Computed values

MgY3Zn4 in R-3m, neutral Y-on-Mg antisite defect, 32-atom cell by DFT (r2SCAN) => density of states N(E) averaged over approximately EF ± 0.4 eV 0.621 states/eV per atom
Pd2B in Pnnm, Ti dopant on a Pd site, 1 in 16 by DFT (r2SCAN) => density of states N(E) averaged over approximately EF ± 0.4 eV 0.308 states/eV per atom
Y6Ge3Se2Te in C2/m, neutral Se vacancy defect, 36-atom cell by DFT (r2SCAN) => density of states N(E) averaged over approximately EF ± 0.4 eV 0.230 states/eV per atom
MnFe5Co6 in Immm, neutral Mn-on-Co antisite defect (next to 6 Fe and 2 Mn), 24-atom cell by HSEsol => density of states N(E) averaged over approximately EF ± 0.4 eV 0.187 states/eV per atom, DOS spin polarization near EF 30.55 %, net μ_spin per cell 61.97 μB, maximum site-projected spin moment 3.900 μB